First-principles data

Q: What does r2SCAN with half a core hole give for an O atom (neighbours Zn at 1.98 Å (which has 4 O), In at 2.10 Å (5 O), In at 2.26 Å (5 O), In at 2.28 Å (5 O)) in amorphous multicomponent oxide with In, Ga and Zn cations in a mole ratio of 5:1:3 (quenched structure 5, no defects, broadening of 1 eV, energy axis shifted so the ZnO peak matches experiment) (remark: such values missed their lab check; a learned potential made the glass)?
A: The E_onset (O K-edge, σ = 0.25 Mb) is 531.42 eV, the centroid energy of the O K-edge absorption spectrum between 528 and 548 eV is 538.45 eV, the position of the 1st of 2 absorption peaks at the O K edge is 533.9 eV and the O K-edge absorption peak energy (2nd of 2 peaks) is 540.0 eV.